First-principles data

Crystal  Case  Functional  Remark  Result
reaction Hf(NH2)CpCl3* → HfCp(NH)Cl3* + H* on Hf/N-terminated HfN(100)  -  harmonic transition-state theory on RPBE//rev-vdW-DF2  -  log10 of the forward rate constant in s⁻¹ at 200 °C 1.8; log10 of the forward rate constant in s⁻¹ at 300 °C 3.6; log10 of the forward rate constant in s⁻¹ at 400 °C 5.0; base-10 logarithm of the per-site reverse rate constant in s⁻¹ at 300 °C and unit coverages -5.2
the reaction Co(CO)3(NO)* → Co(CO)3* + NO* on Si-terminated CoSi2(111) precovered with 5.4 N per nm²  1.12 nm² cell  harmonic transition-state theory on optB88-vdW//rev-vdW-DF2  the same calculation in rev-vdW-DF2 missed its lab check on clean surfaces' barriers; the surface itself rearranges; the layer rearranges into a higher form than its reference, and a lower one may exist; the layer has a lower arrangement that the search missed; the barrier may be too high, as the path starts above the reactants' lowest state; the saddle has no imaginary mode on a rigid slab; may include a further rebuilding of the surface; the layer is metastable  log10 of the forward rate constant in s⁻¹ at 200 °C 3.3; log10 of the forward rate constant in s⁻¹ at 300 °C 4.9; log10 of the forward rate constant in s⁻¹ at 400 °C 5.9